Calculated properties

Task: estimate the PBE0-D3(BJ) result for the gas-phase reaction ZnCl(NMe2) → ZnCl + NMe2.
Answer: interatomic distance from zinc to the nitrogen atom of the leaving ligand in the reactant 1.789 Å, total Wiberg-Mayer bond order to the leaving ligand 0.54, inverse compliance constant of the breaking bond 330 N/m, net Bader charge on the leaving group in the reactant -0.50 e and bond snapping energy (electronic, unrelaxed fragments) 273 kJ/mol

Q: What does PBE0-D3(BJ) give for the gas-phase reaction Zn(acac)2(py) → Zn(acac)2 + pyridine (acac: acetylacetonato, py: pyridine)?
A: The interatomic distance from zinc to the nitrogen atom of the leaving ligand in the reactant is 2.110 Å, the total Wiberg-Mayer bond order to the leaving ligand is 0.19, the inverse compliance constant of the breaking bond is 73 N/m, the net Bader charge on the leaving group in the reactant is 0.11 e and the bond snapping energy (electronic, unrelaxed fragments) is 120 kJ/mol.

Task: estimate the PBE0-D3(BJ) result for the gas-phase reaction ZnMe(NC4H8) → ZnMe + NC4H8 (NC4H8: pyrrolidino).
Answer: interatomic distance from zinc to the nitrogen atom of the leaving ligand in the reactant 1.803 Å, total Wiberg-Mayer bond order to the leaving ligand 0.47, inverse compliance constant of the breaking bond 334 N/m, net Bader charge on the leaving group in the reactant -0.56 e and bond snapping energy (electronic, unrelaxed fragments) 299 kJ/mol